Computed values

O in the asymmetric (8 9̄ 1 5)/(4 3̄ 1̄ 1̄5) boundary of a 86°-misoriented hcp Ru bicrystal, lowest-energy configuration from the search, coverage 3.86 nm⁻² by r²SCAN (remark: the solute changed the boundary's structure; a lower structure may exist) -> minimum O-Ru distance 1.97 angstrom, average Bader charge of the oxygen solutes -0.98 e, mean Voronoi volume V_Vor per O impurity atom 11.8 Å3